| formula | space group | system | method | result |
|---|---|---|---|---|
| Sm2YCdZn4 | R-3m | -3% uniaxial strain along [0001] | DFT (LDA) | a 4.883 Å; cell length c 23.29 Å; mass density 7.908 g/cm³; mean nearest-neighbour (NN) spacing 2.868 Å; smallest first-neighbour distance of yttrium 2.918 Å; maximum first-shell Y–neighbour separation r_max 3.003 Å |
| cubic perovskite RbGeBr₃ | - | - | DFT-PBE | VRH Poisson's ratio 0.279; longitudinal sound velocity v_l (polycrystalline) 3.189 km s⁻¹; aggregate shear-wave velocity V_S 1.764 km s⁻¹; elastic-constant Debye temperature T_D 179.9 K |
| wurtzite MgTe | P6₃mc | - | DFT-PBE | softest optical mode frequency at q = 0 (negative if unstable) 39.67 cm-1; average electronic part of the relative permittivity 5.480; isotropically averaged refractive index n(λ → ∞) 2.341; linear birefringence (e-ray index minus o-ray index) 0.026 |
| AgSb₂Au | Cmmm | at 4.5 GPa | DFT (LDA) | maximum first-shell Au–neighbour separation r_max 3.133 Å; volume change -4.811 % |